DFT results

non-crystalline Si2N2O with 1.7 NH2, 3.4 OH and 3.4 NH terminations per nm², Br atom (bonded to Hf; one of 4 alike) of intact adsorbed HfBr4, coverage 0.85 × 10¹⁴ cm⁻²; r2SCAN on r2SCAN+rVV10 geometries (remark: one small patch, and a learned potential made the glass; the surface is metastable, as it has a lower form); Br Bader charge (ground state): -0.58 e; Bader charge on core-ionised Br, counting the hole's positive charge: 0.12 e; number of electrons gained by the adsorbate on core-hole formation from Bader analysis, which overestimates the charge transfer: 0.13; spread of initial-state Br 3d5/2 binding-energy shifts over like sites (maximum minus minimum): 0.24 eV
bare Mo(110) surface, Br atom (in Br4Ti; bonded to Ti, and to 3 Mo of the surface; one of 2 alike) of reacted TiBr4 (split into Br2Ti (on Mo) and 2 × Br (on Mo)), coverage 0.89 × 10¹⁴ cm⁻²; r2SCAN on r2SCAN+rVV10 geometries (remark: other products may be lower); Br Bader charge (ground state): -0.58 e; Bader charge on core-ionised Br, counting the hole's positive charge: -0.10 e; number of electrons gained by the adsorbate on core-hole formation from Bader analysis, which overestimates the charge transfer: 0.61
an extra Br atom in amorphous TiSi, in one cell, at the highest saddle of the easiest endless path, with nearby atoms Ti 2.40, Ti 2.42, Ti 2.47, Ti 2.68, Ti 3.00 Å away; r²SCAN (remark: a learned potential made the glass); Bader charge on Br: -0.86 e; approximate partial atomic volume of bromine: 29.1 Å³; change in the cell's magnetic moment on adding Br: 0.83 μB; greatest distance moved by a host atom (one of the silicon atoms): 2.49 Å
p(2×2)-O/Ir(111) (0.25 ML, fcc hollow), Br atom (in Br3Ti; bonded to Ti, and to Ir of the surface; one of 2 alike) of reacted TiBr4 (split into Br3Ti (on Ir and O) and Br (on Ir)), coverage 0.98 × 10¹⁴ cm⁻²; r2SCAN on r2SCAN+rVV10 geometries (remark: other products may be lower); Br Bader charge (ground state): -0.35 e; Bader charge on core-ionised Br, counting the hole's positive charge: 0.08 e; number of electrons gained by the adsorbate on core-hole formation from Bader analysis, which overestimates the charge transfer: 0.66; spread of initial-state Br 3d5/2 binding-energy shifts over like sites (maximum minus minimum): 0.22 eV
IrAl (Pm-3m), Br trapped at a vacancy of Al, Br next to 8 Ir and 6 Al; r²SCAN (remark: the real crystal is probably full of vacancies, unlike this ideal one); Bader charge on Br: -0.26 e; V_Bader(Br): 15.1 Å³
tetragonal Ti2N (P4_2/mnm), one Br atom captured by the N monovacancy, nearest neighbors of Br: 6 Ti; r²SCAN; Bader charge on Br: -1.51 e; V_Bader(Br): 20.3 Å³
Si(111) slab with every first-layer Si singly terminated by H, Br atom (bonded to Si of the surface; one of 2 alike) of reacted Br2 (split into 2 × Br (on Si)), coverage 0.87 × 10¹⁴ cm⁻²; r2SCAN on r2SCAN+rVV10 geometries (remark: other products may be lower); Br Bader charge (ground state): -0.67 e; Bader charge on core-ionised Br, counting the hole's positive charge: 0.03 e; number of electrons gained by the adsorbate on core-hole formation from Bader analysis, which overestimates the charge transfer: 0.29